DFT results

DFT (PBEsol) gives BaTiO3 (perovskite, 8 f.u. cell, 7 Zr in place of Ti) (one quasi-random cell, stress-free) (remark: not checked against measurements) a ΔEf w.r.t. 0.125 BaTiO3 + 0.875 BaZrO3 (both perovskite) of 29.0 meV per formula unit.